Simulation summary

compound	system	functional	remark	result
O vacancy close to the interface of polar 4H-SiC surfaces with nitrided SiO2	2.0 Å into the amorphous SiO2 from interface 1, the Si face, (0001), of 4H-SiC against nitrided SiO2, at a site bonded to 2 Si	HSE06 hybrid DFT	one site in one model	total spin magnetization in charge state +1 1 μ_B; shortest distance between Si atoms on opposite sides of the vacancy, charge state +1 4.28 Å; peak single-atom spin from Hirshfeld population analysis, on Si, in the +1 charge state 0.61 μ_B
O vacancy with 2 added F near the a-SiO2/a-InGaZnO4 interface (model 2)	1.2 Å into the amorphous InGaZnO4 from interface 1	HSE06 hybrid DFT	one site in one model	total spin magnetization in charge state 0 0.00 μ_B
nitrided SiO2 on Si(110)	Si dangling bond (backed by three Si, a centre of the Pb family) near the interface, 0.8 Å into the Si from interface 1	HSE06 hybrid DFT	one site in one model	total spin magnetization in charge state -1 0.00 μ_B; minimum bond length at the Si atom (Si–Si bond), charge state -1 2.343 Å; intrinsic atomic orbital (IAO) partial charge of Si in charge state -1 -0.34 e